Calculated properties

Formula  System  Functional  Remark  Specific resistance added to the clean boundary's [fΩ m²]  Specific resistance [fΩ m²]  Mean electron reflection probability (incident from the (1 -4 1) grain) [%]  Mean electron reflection probability (incident from the (-11 -4 5) grain) [%]  Landauer conductance per area [×10¹⁵ S/m²]
interstitial O atom at the boundary between fcc Ir grains meeting on (1 -4 1)/(-11 -4 5), asymmetric Σ27, 35.4°  number 2 of 123 candidate sites, most stable first, ranked by a machine-learned force field, solute areal density 1.06 nm⁻²  PBEsol + Landauer transport  the same calculation in r2SCAN missed its lab check on pure metals' clean boundaries; the solute changed the boundary's structure  0.016  0.627  56.6  55.9  0.8976